{"compound": "FrScSe2", "space_group": "P6_3/mmc, #194", "system": "(11-20)-oriented surface, thickness t = 8.0 Å", "method": "N12-SX", "ionization potential [eV]": 4.32}
{"compound": "GaSe", "system": "two-dimensional crystal", "method": "HSEsol", "ionization potential [eV]": 6.06}
{"compound": "Al3As2Sb", "space_group": "P6_3mc, #186", "system": "(10-10)-oriented surface, thickness t = 3.6 Å", "method": "HSE12s", "ionization potential [eV]": 5.57}
{"compound": "PdSe6I2", "space_group": "P-1, #2", "system": "two-dimensional crystal, layer count 4", "method": "rVV10", "ionization potential [eV]": 5.49}
{"compound": "AgGaOS", "space_group": "P21/c", "system": "(110) surface, 9.2 Å film", "method": "r²SCAN", "ionization potential [eV]": 6.00}
{"compound": "Mg2SeTe", "space_group": "R3m", "system": "(11-20) surface, 10.9 Å film", "method": "LDA", "ionization potential [eV]": 5.91}
{"compound": "TlCoBiCl6", "space_group": "P312", "system": "(11-20) surface, 13.4 Å film", "method": "HISS", "ionization potential [eV]": 8.02}
{"compound": "Cs2UI6", "space_group": "P-3m1", "system": "(10-10) surface, 7.1 Å film", "method": "r²SCAN", "ionization potential [eV]": 5.08}